Compound; Symmetry; Case; experimental value; Functional; Remark; Surface energy per unit area [J/m2]
Ir2Si; Pnma; (210) surface; -; LDA; -; 2.42
SnLi2SiS4(110); I-42m; -; -; r2SCAN; -; 0.34
BaAu4Zn6; P-6m2; (21-30) surface; -; r2SCAN; -; 0.82
Zn17W18MoN36; P-3m1; (01-11) surface; -; r2SCAN; -; 1.84
Pd3Se4(110); Fd-3m; -; -; RPBE; -; 0.36
Zr4HfO(110); C2/c; -; -; r2SCAN; -; 2.01
SnHgCu2Se2S2(001); C2; -; -; r2SCAN; -; 0.38
Y2Si3O3N4(001); P-421m; -; -; r2SCAN; -; 1.88
Cu16B15AsSe32; I-4; (102) surface; -; r2SCAN; may be polar; 0.27
Cd3Mg2Se5(110); Cmc21; -; -; r²SCAN+rVV10; -; 0.51
NbCaO3(101); Pnma; -; -; r2SCAN; -; 1.35
Ga2CuBa3(111); C2/c; -; -; PBEsol; -; 0.56
mcbirneyite (V2Cu3O8); -; (011) surface plane; -; r²SCAN+U+rVV10; -; 0.86
Heusler InNi2Mg(110); -; spin polarisation off; -; PBEsol; -; 1.30
Pt; Fm-3m; (111) surface; Pt (Fm-3m): mean surface energy 2.28 J/m² (polycrystal); r2SCAN; -; 1.68
Mo3N2(01-12); R-3m; -; -; r2SCAN; -; 2.78